DFT results

We ran DFT-PBE on Mn3RhPt4 [I4/mmm] and found that its anisotropy field B_a from DFT-PBE is 11.8 T, its dimensionless magnetic hardness κ from DFT-PBE is 4.19, its PBE upper limit on (BH)_max is 23 kJ/m³ and its PBE magnetic polarization μ_0M is 0.34 T.
When manganese palladium phosphide (MnPdP) [P4/nmm] is calculated with DFT-PBE, the anisotropy field B_a from DFT-PBE is 7.4 T, the dimensionless magnetic hardness κ from DFT-PBE is 2.57, the PBE upper limit on (BH)_max is 62 kJ/m³ and the PBE magnetic polarization μ_0M is 0.56 T.